Computed values

At the DFT (r2SCAN) level, an In atom (with a share of the trapped electrons; neighbours O at 2.17, 2.20, 2.23, 2.24 and 2.24 Å; nearest metal Zn at 3.17 Å; 2.1 Å from the defect) at an O vacancy (charge 0; the missing O was bonded to 2 In and 2 Zn; nearest metals Zn at 1.7 Å, In at 2.1 Å, In at 2.1 Å, Zn at 2.7 Å and Zn at 3.3 Å) in amorphous In-Zn oxide (In:Zn = 1:2) (remark: a learned potential made the glass; it may ionize in a larger cell) shows a gain of s electrons in the atom's sphere (relative to the same atom without the defect) of 0.05. According to DFT (r2SCAN), an In atom (with a share of the trapped electrons; neighbours O at 2.13, 2.22, 2.25 and 2.27 Å; nearest metal In at 3.02 Å; 1.81 Å from the defect) at an O vacancy (charge 0; the missing O was bonded to 3 In; nearest metals In at 1.8 Å, In at 1.9 Å, In at 2.2 Å, Zn at 3.4 Å and Zn at 3.5 Å) in amorphous InZnO_x (In/Zn = 5/1) (remark: a learned potential made the glass; it may ionize in a larger cell; includes a lasting rearrangement of the glass) has a gain of s electrons in the atom's sphere (relative to the same atom without the defect) of 0.12. At the DFT (r2SCAN) level, a Ga atom (with a share of the trapped electrons; neighbours O at 1.86, 1.89 and 1.91 Å; nearest metal Ga at 2.67 Å; 1.63 Å from the defect) at an O vacancy (charge 0; the missing O was bonded to 3 Ga; nearest metals Ga at 1.6 Å, Ga at 1.7 Å, Ga at 2.3 Å, Ga at 2.9 Å and Ga at 3.1 Å) in amorphous InGaO_x (In/Ga = 1/2) (remark: a learned potential made the glass) shows a gain of s electrons in the atom's sphere (relative to the same atom without the defect) of 0.08. At the DFT (r2SCAN) level, a Ga atom (with a share of the trapped electrons; neighbours O at 1.86, 1.87 and 1.89 Å; nearest metal Ga at 2.62 Å; 1.69 Å from the defect) at an O vacancy (charge 0; the missing O was bonded to 3 Ga and 1 Zn; nearest metals Ga at 1.6 Å, Ga at 1.7 Å, Ga at 2.1 Å, Zn at 2.4 Å and Ga at 3.1 Å) in amorphous GaZnO_x (Ga/Zn = 1/2) (remark: a learned potential made the glass) shows a gain of s electrons in the atom's sphere (relative to the same atom without the defect) of 0.06. At the DFT (r2SCAN) level, an In atom (with a share of the trapped electrons; neighbours O at 2.21, 2.23, 2.29 and 2.42 Å; nearest metal In at 3.22 Å; 1.77 Å from the defect) at an O vacancy (charge 0; the missing O was bonded to 4 In; nearest metals In at 1.8 Å, In at 2.1 Å, In at 2.4 Å, In at 2.6 Å and In at 3.8 Å) in a-InGaZnO (In:Ga:Zn = 3:1:1) (remark: a learned potential made the glass) shows a gain of s electrons in the atom's sphere (relative to the same atom without the defect) of 0.13. According to DFT (r2SCAN), an In atom (with a share of the trapped electrons; neighbours O at 2.15, 2.17 and 2.41 Å; nearest metal Zn at 2.99 Å; 1.99 Å from the defect) at an O vacancy holding one H (charge -1; as H on metal; the missing O was bonded to 1 In and 3 Zn; nearest metals Zn at 1.7 Å, Zn at 1.9 Å, In at 2.0 Å, Zn at 2.1 Å and Zn at 3.3 Å) in a-InGaZnO (In:Ga:Zn = 3:1:2) (remark: a learned potential made the glass; it may ionize in a larger cell; metals trap two of the electrons, and in HSE06 such forms are almost never as stable as charge +1) has a gain of s electrons in the atom's sphere (relative to the same atom without the defect) of 0.25. According to DFT (r2SCAN), an In atom (with a share of the trapped electrons; neighbours O at 2.16, 2.19, 2.27 and 2.32 Å; nearest metal In at 2.99 Å; 2.04 Å from the defect) at an O vacancy holding one H (charge -1; as H on metal; the missing O was bonded to 4 In; nearest metals In at 2.0 Å, In at 2.0 Å, In at 2.5 Å, In at 2.5 Å and Zn at 3.4 Å) in a-InGaZnO (In:Ga:Zn = 10:1:1) (remark: a learned potential made the glass; it may ionize in a larger cell; metals trap two of the electrons, and in HSE06 such forms are almost never as stable as charge +1) has a gain of s electrons in the atom's sphere (relative to the same atom without the defect) of 0.13. According to DFT (r2SCAN), a Ga atom (with a share of the trapped electrons; neighbours O at 1.85, 1.87 and 1.90 Å; nearest metal Ga at 2.44 Å; 3.36 Å from the defect) at interstitial H (charge -1; as a hydroxyl; nearest metals Ga at 2.4 Å, Ga at 2.6 Å, Ga at 3.0 Å, Ga at 3.4 Å and Ga at 3.4 Å) in amorphous Ga2O3 (remark: a learned potential made the glass; metals trap two of the electrons; includes a lasting rearrangement of the glass) has a gain of s electrons in the atom's sphere (relative to the same atom without the defect) of 0.10.